Simulation summary

compound, system, method, remark, "onset of the O K-edge absorption (where the cross-section reaches 0.25 Mb, with 1 eV broadening, calibrated to ZnO's measured peak, mean over the 3 sites where it's bonded to 2 In and 2 Zn) [eV]", "onset of the O K-edge absorption (where the cross-section reaches 0.25 Mb, with 1 eV broadening, calibrated to ZnO's measured peak, mean over the 8 sites where it's bonded to 1 In, 1 Ga and 1 Zn) [eV]", "onset of the O K-edge absorption (where the cross-section reaches 0.25 Mb, with 1 eV broadening, calibrated to ZnO's measured peak, mean over the 3 sites where it's bonded to 1 In, 1 Ga and 2 Zn) [eV]", "centroid of the O K-edge absorption (over 528 to 548 eV, with 1 eV broadening, calibrated to ZnO's measured peak, mean over 32 sites) [eV]", "centroid of the O K-edge absorption (over 528 to 548 eV, with 1 eV broadening, calibrated to ZnO's measured peak, lowest of 32 sites) [eV]", "centroid of the O K-edge absorption (over 528 to 548 eV, with 1 eV broadening, calibrated to ZnO's measured peak, highest of 32 sites) [eV]"
a-InGaZnO4 at a low density of 5.53 g/cm³, "random O atom, defect-free", r²SCAN with half a core hole, such values missed their lab check; a learned potential made the glass, 531.44, 531.71, 532.30, 538.81, 538.30, 539.28